Calculated properties

formula & space group & system & functional & remark & result & observed \\
\hline
NbMnPt14 & P4/mmm & neutral Pt vacancy (site 2 of 5), 32-atom cell & r2SCAN+rVV10 & doubtful & net magnetic moment of the simulation cell (spin only) 9.12 μB & - \\
tetragonal PtFeSc2 & #123 & - & r2SCAN & - & atomic volume 16.2 Å3/atom & - \\
trigonal MoTiSe3Te & #156 & Te_Se^0 (site 3 of 3), 24-atom host supercell, chemical potentials taken from the elemental phases & LDA & doubtful: it includes the strain energy of another functional's geometry & energy of formation 0.55 eV & - \\
tetragonal ordered HgSn0.5Si0.5As2 & #82 & - & HISS & doubtful: the gap is so narrow that the bands may be inverted & m_e* 0.02 m₀ & - \\
tetragonal Ba4P2S & #141 & V_Ba^0, 28-atom host supercell & HSE06 & doubtful: differences from other cells or methods may come from unequal k-meshes, smearings or other settings & maximum local spin moment 0.283 μB & - \\
Zr5C2N3 & I4/mmm & (110) surface, 9.2 Å film & HSE06 & - & workfunction 2.50 eV & - \\
hexagonal GaNbMg14 & #187 & V_Mg^0 (next to 12 Mg), 32-atom host supercell & PBEsol+DMFT & - & maximum PM-phase persistent d-shell moment 0.488 μB; maximum instantaneous local moment of a d shell 2.006 μB & - \\
Ba2CdZnO2S2 & P3m1 & (11-20) surface, 8.2 Å film & PBEsol+D3(BJ) & - & computed direct band gap 2.440 eV & - \\
LiSr3TaO6 & R-3c & neutral Ta-on-Li antisite, 44-atom cell & PBEsol & - & average nearest-neighbor outward relaxation at the defect site -0.070 Å; maximum displacement of a host atom from its unrelaxed position 0.080 Å & - \\
(11-20) hexagonal GaHf4AsN2 surface & #187 & 6.6-Å-thick slab & PBEsol & - & surface energy 1.97 J m-2 & - \\
tetragonal Au3Ni4 & #139 & - & PET-OMat-S (machine-learned potential) & - & formation enthalpy 0.08 eV atom⁻¹ & - \\
tetragonal CuIr2Sc3 & #123 & - & r2SCAN & - & a 3.162 Å; unit-cell parameter c 10.04 Å; mass per unit volume 9.640 g cm⁻³; mean nearest-neighbor separation 2.780 Å; shortest interatomic distance 2.767 Å & - \\
rhombohedral Pd4Mg3Sb & #166 & Bi_Sb, 1 out of 4 & r2SCAN+SOC & - & density of states within about 0.4 eV of the Fermi energy 0.296 states/eV per atom & - \\
(100) tetragonal CoLaSb2 surface & #129 & 4.3-Å-thick slab & r2SCAN & - & surface energy 0.79 J m-2 & - \\
hexagonal ZnAuRh2Ba4 & #187 & Zn_Au^0, 32-atom host supercell, chemical potentials taken from the elemental phases & HSE06 & doubtful: it includes the strain energy of another functional's geometry & energy of formation -0.14 eV & - \\
orthorhombic magnesium orthovanadate & #64 & Co_Mg (site 1 of 2), 1 out of 6 & DD-RSH-CAM & - & computed largest spacing between adjacent energy levels near the Fermi level 6.510 eV; computed ε(lowest unoccupied) − ε(highest occupied) 6.510 eV; net magnetic moment of the simulation cell (spin only) 3 μB; maximum local spin moment 2.784 μB & undoped Mg3V2O8 (Cmce): optical gap = 3.85 eV (fundamental absorption boundary, optical absorption) \\